We ran r2SCAN on CdGeN2 (Pna2_1) and found that its electronic permittivity by r2SCAN is 6.10.